Calculated properties

[r2SCAN+rVV10] otherwise H-covered 4H-SiC(000-1) with bilayer steps, reaction SiH3CH3(g) → SiH2CH3* + H* (dissociative adsorption; SiH2CH3 goes to the C atom and H to the Si atom) at an atom of a step's edge and a top atom bonded to it (bare Si and bare C), 2.62 nm² cell: new Si-C bond length in the product = 1.87 Å, new H-Si bond length in the product = 1.50 Å